Simulation summary

Formula  Space group  Case  expt.  Functional  Result
Bi2TiAlO6  Amm2, no. 38  uniaxial [010] strain of +2%  -  DFT-PBEsol  length of lattice vector a 7.670 angstrom; lattice parameter b 5.588 angstrom; lattice parameter c 5.575 angstrom; density 8.184 g/cm^3; ⟨d_NN⟩ 1.957 angstrom; shortest bond length from O to its first coordination sphere 1.860 angstrom
Ge2SbGaTe5  P3m1  -1.2% uniaxial strain along [0001]  -  rev-vdW-DF2  length of lattice vector a 4.210 angstrom; lattice parameter c 16.57 angstrom; density 6.364 g/cm^3; ⟨d_NN⟩ 2.929 angstrom; shortest bond length from Sb to its first coordination sphere 3.003 angstrom; longest Sb–neighbour distance in the first coordination sphere 3.188 angstrom
In6AlP4As3  R3m, no. 160  uniaxial [0001] strain of +0.5%  -  DFT-PBEsol  length of lattice vector a 4.172 angstrom; lattice parameter c 72.10 angstrom; density 4.879 g/cm^3; ⟨d_NN⟩ 2.533 angstrom; shortest bond length from Al to its first coordination sphere 2.366 angstrom; longest Al–neighbour distance in the first coordination sphere 2.496 angstrom
cubic LaFeO3  Pm-3m  at 6 GPa  LaFeO3 (orthorhombic perovskite, Pbnm setting, Pnma) at ambient pressure: density = 6.656 g/cm³ (X-ray density)  DFT-PBE  length of lattice vector a 3.819 angstrom; density 7.236 g/cm^3; ⟨d_NN⟩ 2.068 angstrom; shortest bond length from Fe to its first coordination sphere 1.910 angstrom; longest Fe–neighbour distance in the first coordination sphere 1.910 angstrom; change in cell volume -3.810 %
ScAlGeO  R-3m, no. 166  -  -  DFT-r2SCAN  length of lattice vector a 3.844 angstrom; lattice parameter c 30.43 angstrom; density 4.108 g/cm^3; ⟨d_NN⟩ 2.118 angstrom
InSb3Te6  R3m  -  -  PBE+D3(BJ)  length of lattice vector a 4.275 angstrom; lattice parameter c 58.96 angstrom; density 6.649 g/cm^3; ⟨d_NN⟩ 3.009 angstrom
WMo2VS8  P3m1, no. 156  -  -  PBE+D3(BJ)  length of lattice vector a 3.149 angstrom; lattice parameter c 23.89 angstrom; density 5.529 g/cm^3; ⟨d_NN⟩ 2.388 angstrom; shortest bond length from V to its first coordination sphere 2.347 angstrom; longest V–neighbour distance in the first coordination sphere 2.348 angstrom
Li2Pt7Pd7  C2, no. 5  under biaxial strain of +0.5% in the (001) plane  -  DFT-PBEsol  length of lattice vector a 9.505 angstrom; lattice parameter b 5.472 angstrom; lattice parameter c 9.412 angstrom; density 15.29 g/cm^3; ⟨d_NN⟩ 2.702 angstrom; shortest bond length from Pd to its first coordination sphere 2.686 angstrom